Computed values

Compound & Space group & Case & Method & Result \\
\hline
nickel orthosilicate spinel & - & Ga dopant on a Ni site, sublattice concentration 1/16 & r2SCAN & total spin magnetic moment of the cell 29 μ_B; highest spin magnetic moment among all atomic sites 1.654 μ_B \\
monoclinic Ca$_{2}$SnGeSe$_{4}$ & P2/m & Li dopant on a Ge site, sublattice concentration 1/4 & r2SCAN & substitution energy -2.01 eV \\
Mg2NF & I41/amd & P substituting for N, 1 in 10 & HSE06 & unit-cell edge length a 4.235 Å; unit-cell parameter c 10.25 Å; doped-site bond distance d$_{avg}$, averaged over the 6 nearest neighbours 2.389 Å; lattice volume change on a per-atom basis 5.194 % \\
tetragonal Ga$_{2}$Al$_{4}$P$_{3}$Sb$_{3}$ & P-4m2 & neutral vacancy on the Al sublattice (site 1 of 2), 24-atom supercell, elemental reference states & PBEsol & energy of formation 2.73 eV \\